DFT results

crystal, symmetry, case, theory, remark, formation energy [eV/atom]
WV4Al, "F-43m, no. 216", -, DFT-LDA, doubtful: it includes the strain energy of another functional's geometry, 0.02
FeNi5, "Cmmm, no. 65", -, DFT (PBEsol), -, -0.06
Hf2InN, R-3m, -, DFT (PBEsol), -, -1.15
CaNiPdGeSi, "Pma2, no. 28", 2:2 superlattice, MACE-MPA-0 (machine-learned potential), -, -0.66
SrPt3C, "P4mm, no. 99", -, HSE06 hybrid DFT, -, -0.27
Y4AlGaSn4, "Pmmm, no. 47", 1:1 superlattice, PET-OMat-S (machine-learned potential), -, -0.58
V3Cr3Sn2, "R32, no. 155", 1:1 superlattice, r2SCAN meta-GGA, -, 0.13
Ta4Pt4SiGe3, "Pm, no. 6", -, PET-OMAD-S (machine-learned potential), -, -0.55
HfZrCS, "P-6m2, no. 187", -, PET-OMAD-S (machine-learned potential), -, -1.48
CsAg2IBrCl, "Pmmn, no. 59", 2:2 superlattice, DFT (PBEsol), -, -0.90
HfTiC, "R-3m, no. 166", 2:2 superlattice, r2SCAN meta-GGA, -, -0.78
Ti3Si, "Pmmn, no. 59", -, AM05, -, -0.54
Ca4CdPb2, R-3m, -, WC, -, -0.55
BaMgPb, "Pnma, no. 62", -, DFT (PBEsol), -, -0.52
CuHg2BSe4, "I-4, no. 82", -, r2SCAN+D3(BJ), doubtful: it includes the strain energy of another functional's geometry, -0.21
Fe3Co2Ir2Cu, "P4mm, no. 99", 1:1 superlattice, MS-B86bl, doubtful: it includes the strain energy of another functional's geometry, -0.06